First-principles data

crystal	system	functional	remark	result
amorphous SiO₂ surface bearing 1.4 free OH groups per square nanometer	etch step (*O)3SiF + H2O(g) → (*O)2SiF(OH) + *OH (H2O breaking the Si-O back bond), at the Si that starts bonded to F at 1.58, O at 1.62, O at 1.64 and O at 1.66 Å, whose 1.66 Å bond breaks, 1.45 nm² cell	RPBE//r2SCAN+rVV10	not checked against measurements; one patch of a glass that a learned potential made; one site of one small amorphous model; the surface is metastable, as it has a lower form	reactant adsorption energy (negative if bound) -0.06 eV; ΔE (separated reactants → product) -1.02 eV; relative energy of the product at the best site found (separated reactants as zero) -1.02 eV
otherwise hydrogen-terminated Si(110) surface	reaction PH3(g) → PH2* + H* (dissociative adsorption; PH2 goes to the Si atom and H to the Ge atom) at two bonded surface atoms (bare Si and bare Ge), 1.25 nm² cell	r2SCAN+rVV10	not checked against measurements	adsorption energy before reaction (negative if bound) -1.12 eV; reaction energy ΔE, separated reactants → product -2.01 eV
H-covered Si(001)-2×1	reaction PH3(g) + H* → PH2* + H2(g) (exchange with a surface group; the two bonds swap partners) at a surface Si atom, 2.36 nm² cell	RPBE//r2SCAN+rVV10	not checked against measurements	adsorption energy before reaction (negative if bound) 0.21 eV; reaction energy from separated reactants to separated products -0.05 eV; energy of reaction from isolated reactants to adsorbed products, before any product desorbs -0.03 eV; ΔE_des of the gaseous product -0.02 eV
Ge(100)-(2×1) with OH-Ge-Ge-H dimers, all oriented the same way along the row	reaction O-H* + MoO2Cl2 → O-MoO2Cl* + HCl (first ligand exchange), 1.28 nm² cell	r2SCAN+rVV10	not checked against measurements	adsorption energy before reaction (negative if bound) -1.18 eV; reaction energy from separated reactants to separated products -0.41 eV; energy of reaction from isolated reactants to adsorbed products, before any product desorbs -0.66 eV; ΔE_des of the gaseous product 0.24 eV